Computed values

amorphous InGaZnO4 of low density (4.75 g/cm³), In atom (bonded to 5 O; 3.80 Å from the defect) at an O vacancy holding one H (charge +1; as H on metal; the missing O was bonded to 1 In, 2 Ga and 1 Zn; nearest metals Ga at 1.9 Å, Ga at 2.2 Å, In at 2.3 Å, Zn at 2.5 Å and Ga at 3.0 Å) by r2SCAN meta-GGA (remark: not checked against measurements; a learned potential made the glass; without the cell's charged background, about 0.2 eV higher per unit of positive charge; with the core hole its sign may differ) → initial-state In 1s binding-energy shift (relative to its element's mean in the defect-free film) 0.30 eV, initial-state In 1s binding-energy shift (relative to the same atom without the defect) 0.13 eV
rock-salt MgO, Nᵢ by DD-RSH-CAM (remark: a lower state may be missing; this method missed its lab check on levels) → zero phonon line (electron capture at charge +1) 4.73 eV, relaxation energy (electron capture at charge +1) 1.62 eV, mean phonon energy (electron capture at charge +1) 144 meV, lower bound on the Huang Rhys factor (electron capture at charge +1) 11.2, classical barrier to nonradiative capture (electron capture at charge +1) 1.50 eV, emission peak if radiative (electron capture at charge +1) 3.12 eV
one Cl-for-Al substitution 2.9 Å deep in NiAl(100) with Al termination by r²SCAN+rVV10 on rescaled rev-vdW-DF2 geometries (remark: the same calculation in rev-vdW-DF2 missed its lab check on pure metals; run without spin, though it may be magnetic) → segregation energy (from the like site 5.7 Å deep, negative if this site is favored) -0.49 eV
amorphous Si₃N₄ terminated with 4.3 F atoms and 4.3 NH groups per nm², etch step (*N)SiF3 + H(g) → *NH + SiF3(g) (H• breaking the last Si-N back bond, from the N side; once the site has reacted with 2 HF), at a site with one Si that starts bonded to F at 1.57, F at 1.58, F at 1.58 and N at 1.67 Å, whose 1.67 Å bond breaks, 1.16 nm² cell by rev-vdW-DF2//r²SCAN+rVV10 (remark: not checked against measurements; its edge-sharing tetrahedra may be unusually reactive; one patch of a glass that a learned potential made; one site of one small amorphous model; the surface is metastable, as it has a lower form) → reaction energy (from the separated reactants to the separated products) 0.28 eV, reaction energy (from the separated reactants to the adsorbed products, before desorption) -0.44 eV, desorption energy of the gaseous product 0.72 eV
the reaction Ru(acac)2(CO)2(g) + 3 N2H4(g) → Ru(s) + 6 HCN(g) + 6 CO(g) + 10 H2(g), acac: acetylacetonate by CCSD(T) with measured sublimation enthalpies → reaction enthalpy at 298 K 9.43 eV
tetragonal (P42/nmc) ZrO2 with La on 12.5% of the cation sites and Nb on 12.5% of the cation sites, stress-free, one quasi-random Zr24La4Nb4O64 cell by r²SCAN+rVV10 (remark: this method missed its lab check; the tetragonal cell is distorted, and is tetragonal only on average) → mean static permittivity (at fixed strain) 36.2, lowest principal static permittivity (at fixed strain) 24.4, middle principal static permittivity (at fixed strain) 41.4, highest principal static permittivity (at fixed strain) 42.9
gaseous TiFCl2, name: dichlorofluorotitanium by ωB97X-D3(BJ) → Ti-F distance 1.759 Å, Ti-Cl distance (center to ligand) 2.201 Å, Cl-Ti-Cl angle 120 degrees, Cl-Ti-F angle 120 degrees
Si(100)(2×1) with two F atoms per dimer (one on each Si), etch step (*Si)2(*SiF)SiF + F2(g) → (*Si)2SiF2 + *SiF2 (F2 breaking the Si-Si dimer bond; biaxially strained by -2%), simulation cell of 1.14 nm² by r²SCAN+rVV10 → length of the new Si-F bond in the product (shorter of two) 1.58 Å, length of the new Si-F bond in the product (longer of two) 1.58 Å
gas-phase ion-pair formation e⁻ + BMe2(CH2tBu) → BMe2⁺ + CH2tBu⁻ + e⁻ by B2GP-PLYP-D3(BJ)//ωB97X-D3(BJ) (remark: not checked against measurements) → thermochemical threshold energy at 0 K 10.12 eV
α-SnO, Clᵢ by r²SCAN+rVV10 → distance from the Cl atom to its nearest neighbour, Sn (charge +1) 2.29 Å
gaseous CrMe⁻, quintet, anion of: methylchromium by B2GP-PLYP-D3(BJ)//ωB97X-D3(BJ) (remark: spin-contaminated) → electronic energy of the septet relative to the quintet 0.19 eV
an isolated pair of neutral K and La atoms, lowest electronic state found by scalar-relativistic r²SCAN → highest occupied orbital energy (0.25 Å apart) -5.63 eV, highest occupied orbital energy (0.3 Å apart) -4.80 eV, highest occupied orbital energy (0.35 Å apart) -4.45 eV, highest occupied orbital energy (0.4 Å apart) -3.59 eV, highest occupied orbital energy (0.45 Å apart) -3.76 eV, highest occupied orbital energy (0.5 Å apart) -2.10 eV
CoSi₂ [Fm-3m], unsupported (111) film with a thickness of 3.99 nm, made, slab of 39 atomic layers cleaved to leave Si 0.77 Å above the underlying Co plane on each face by r2SCAN meta-GGA (remark: this method missed its lab check on elements' work functions) → work function 5.19 eV
cassiterite (SnO₂), Asᵢ by G₀W₀@r²SCAN + r²SCAN relaxation energies (remark: a lower state may be missing; an unsure finite-size correction; the host's gap may be too narrow; the guest may have taken a host atom's site; not converged with the cell's size; not checked against measurements) → transition level above valence band (+5/+3) 1.20 eV
HfN [Fm-3m], randomly placed Ta atoms on Hf sites, 2.9 per 100 lattice sites, or 6% of the Hf sites by GGA-PBEsol → density 14.2 g/cm³, volume change from the perfect crystal with as many sites (uncertain by 0.5 points or more) -0.5 %
hydrolysis of the Si–N bond in the silicon nitride cluster model Si(NHSiH₃)₂F-NHSiH₃ by water in aqueous solution, 3 additional explicit water molecules, pure water, associative mechanism by ωB97M-V/SMD//B3LYP-D4 (remark: this method missed its lab check) → Gibbs energy of the product complex relative to the separated reactants (25 °C) -24.2 kJ/mol
the gas-phase reaction SiH3(NSi2H6) → SiH(NSi2H6) + H2, NSi2H6: disilylamido by transition-state theory on PBE0-D3(BJ) (remark: not checked against measurements) → log10 of the high-pressure rate constant in s⁻¹ (200 °C) -13.3, log10 of the high-pressure rate constant in s⁻¹ (300 °C) -8.5, log10 of the high-pressure rate constant in s⁻¹ (400 °C) -5.1
O at the Σ9 (111)/(-1-15)[1-10] asymmetric tilt grain boundary in fcc Cu, at interstitial sites, 3.01 atoms nm⁻² of solute by PBEsol + Landauer transport (remark: the same calculation in r2SCAN missed its lab check on pure metals' clean boundaries; a lower structure may exist; may not be converged) → specific resistance added to the clean boundary's 0.357 fΩ m², specific resistance 0.501 fΩ m², mean electron reflection probability (incident from the (111) grain) 35.5 %, mean electron reflection probability (incident from the (-1-15) grain) 36.5 %, Landauer conductance per area 0.7189 ×10¹⁵ S/m²
Al(CH₃CH(CH₂)CH₃)F₂ adsorbed at the (100) face of RuAl with Al termination by r²SCAN+rVV10//rev-vdW-DF2 (remark: the same calculation in rev-vdW-DF2 missed its lab check on binding energies) → harmonic free energy of adsorption at 10 Pa (200 °C) -1.45 eV, harmonic free energy of adsorption at 10 Pa (300 °C) -1.16 eV, harmonic free energy of adsorption at 10 Pa (400 °C) -0.88 eV
Σ13 (320)[001] symmetric tilt grain boundary in rock-salt TiN by r2SCAN meta-GGA → shortest N-N distance 2.65 Å, shortest N-Ti distance 1.95 Å, shortest Ti-Ti distance 2.77 Å
an isolated pair of neutral O and Kr atoms, lowest electronic state found, head-on collision, by centre-of-mass energy by scalar-relativistic CCSD(T) (remark: not checked against measurements) → distance of closest approach (at 1 eV) 2.112 Å, distance of closest approach (at 3 eV) 1.499 Å, distance of closest approach (at 10 eV) 1.265 Å, distance of closest approach (at 30 eV) 1.065 Å, distance of closest approach (at 100 eV) 0.845 Å, distance of closest approach (at 300 eV) 0.635 Å
wurtzite AlN co-doped with Zn (8.33% of cation sites) and Hf (8.33% of cation sites), (0001) film, +3% biaxial strain, one Al₄₀Zn₄Hf₄N₄₈ SQS by GGA-PBEsol (remark: not checked against measurements) → static permittivity perpendicular to c (at fixed strain) 9.69, static permittivity along c (at fixed strain) 13.44
cubic rocksalt (B1) AlN with zinc and zirconium substituting 4.17% and 4.17% of the cations, respectively, zero stress, one Al₄₄Zn₂Zr₂N₄₈ special quasirandom structure (SQS) by r²SCAN+rVV10 → effective coordination number of N 5.9, mean bond length of N 2.036 Å
antipolar orthorhombic (Pbca) HfO2 with Y on 3.12% of the cation sites and Nb on 3.12% of the cation sites, stress-free, one quasi-random Hf30YNbO64 cell by DFT-LDA (remark: not checked against measurements) → shortest edge of the pseudocubic cell 4.954 Å, middle edge of the pseudocubic cell 5.007 Å, longest edge of the pseudocubic cell 5.180 Å
aqueous SiH(GeH₃)₂-GeH₃ + HF reaction (Si–Ge cleavage, SiGe cluster model), with 3 extra explicit water molecules and 1 M etchant, via a direct route with no adduct, other than the lowest route identified by ωB97M-V/C-PCM//B3LYP-D4 (remark: this method missed its lab check; ωB97M-V's barriers for Ge and SiGe are far above those from measured etch rates) → Gibbs energy barrier at 25 °C (largest rise from the reactants or any minimum reached first) 119.0 kJ/mol
tetragonal (P42/nmc) ZrO2 with Y on 6.25% of the cation sites and compensating vacancies on 1.56% of the O sites, clamped to the polar phase's (111) plane at -3% biaxial strain, in its own lowest orientation, one quasi-random Zr30Y2O63 cell by GGA-PBEsol (remark: not checked against measurements; the tetragonal cell is distorted, and is tetragonal only on average) → calculated band gap (counting any defect levels) 3.86 eV
pair of neutral Ni and Se atoms in vacuum, lowest-energy state found, ratio of the interatomic potential to the unscreened nuclear repulsion by scalar-relativistic r²SCAN (remark: not checked against measurements) → screening function (2 Å apart) -0.000509
amorphous SiO₂ with 4.1 OH groups per square nanometer, reaction O-H* + O-GaEt2* → (O)2GaEt* + C2H6 (later ligand exchange; following O-H* + GaEt3 → O-GaEt2* + C2H6; the grafted Ga is bonded to one O and one OH of the surface), A = 1.45 nm² per surface cell by transition-state theory on HSE06-D3(BJ)//r²SCAN+rVV10 (remark: r2SCAN+rVV10 missed its lab check on barriers; one patch of a glass that a learned potential made) → log10 of the rate constant of crossing the barrier in s⁻¹ (100 °C) -0.8, log10 of the rate constant of crossing the barrier in s⁻¹ (200 °C) 2.0, log10 of the rate constant of crossing the barrier in s⁻¹ (300 °C) 3.8, log10 of the rate constant of crossing the barrier in s⁻¹ (400 °C) 5.1
amorphous In-Ga-Zn-O (In:Ga:Zn = 2:1:1), O atom (bonded to 1 Ga and 3 Zn at 1.88 to 2.09 Å), defect-free quenched configuration #3 by HSE06 on r²SCAN geometries (remark: such values missed their lab check; a learned potential made the glass) → quadrupole coupling C_Q of ¹⁷O 3.79 MHz
Ru(Me-amd)2(CO)2 adsorbed on Ru/Si-terminated CsCl-type RuSi(110), Me-amd: N,N'-dimethylacetamidinate by rev-vdW-DF2 (remark: this method missed its lab check) → adsorption energy (negative if bound) -0.98 eV, formation energy (against Ru(s), CH4(g), NH3(g), H2O(g) and H2(g)) 12.17 eV
(CH₃)₃CNH₂ + O → CH₃C(CH₂)(CH₃)NH₂ + OH reaction with all species adsorbed on Mo(110) by rev-vdW-DF2 → C-H distance in the transition state (breaking bond) 1.48 Å, H-O distance in the transition state (forming bond) 1.21 Å, magnitude of the transition state's imaginary frequency (rigid slab) 1288 cm-1, net Bader charge on the adsorbate in the transition state -1.05 e, zero-point correction to the forward barrier -0.14 eV
deprotonation of [NbO(O₂)(OH)(H₂O)₃] to [NbO(O₂)(OH)₂(H₂O)₂]⁻ and H⁺ in aqueous solution, ligand, in any protonation state: peroxide by ωB97M-V/SMD//B3LYP-D4 with no outer waters and a literature proton hydration energy (remark: this method missed its lab check; the method's mean absolute error on like measurements is 4.1 log units) → pKa at 25 °C 3.3, standard Gibbs energy of reaction at 25 °C 18.9 kJ/mol